Simulation summary

- Sr2PdCuIn4 intermetallic (space group Amm2): r2SCAN resistivity times mean free path along worst axis 22.2 ×10⁻¹⁶ Ω m²
- YPd4GaAl2 (space group R-3m): r2SCAN reflectance (450 nm) 41 %, reflectance (550 nm) 63 %, reflectance (633 nm) 75 %, reflectance (650 nm) 76 %
- rubidium praseodymium samarium selenide Rb2PrSmSe4 (space group P2/m): r2SCAN+rVV10 shifted to the HSE06 gap (remark: 4f levels left out) theoretical onset above band gap 0.54 eV, onset of direct absorption at 10 per μm 3.31 eV, direct absorption at 589 nm 0.00 per μm, efficiency of an ideal solar cell 0.5 μm thick by direct absorption 2.6 %
- Eu2CdTl intermetallic (space group Fm-3m), Mössbauer hyperfine parameters of 151Eu: r2SCAN isomer shift against EuF3 (Eu) -8.1 mm/s, quadrupole coupling (Eu) 2.18 mm/s, field gradient Vzz (Eu) 1.73 ×10²¹ V/m², field gradient's asymmetry (Eu) 0.00